First-principles data

Hf2FeCu in P4/mmm by r2SCAN -> elastic stiffness constant C12 99.87 GPa, elastic stiffness constant C13 105.0 GPa, elastic stiffness constant C33 204.3 GPa, elastic stiffness constant C44 44.33 GPa, highest spin moment of any atom 1.598 μB, Poisson's ratio (Hill) 0.344